DFT results

Formula, Case, Method, E_strain [meV/atom], Mean in-plane stress (negative in compression) [GPa]
Cu2Sb-type AlMnGe, under biaxial strain of -1% in the (110) plane, MACE-MPA-0 (machine-learned potential), 2.224, -2.468